gaseous Zr(SiH3)(NMe2)3, name: tris(dimethylamido)(silyl)zirconium by ωB97M-V//ωB97X-D3(BJ) -> Si 3p share of the orbital emptied by vertical ionization 56 %, Zr 4d share of the orbital emptied by vertical ionization 13 %, H 1s share of the orbital emptied by vertical ionization 10 %, Zr 5s share of the orbital emptied by vertical ionization 5 %, Si 3s share of the orbital emptied by vertical ionization 5 %, N 2p share of the orbital emptied by vertical ionization 4 %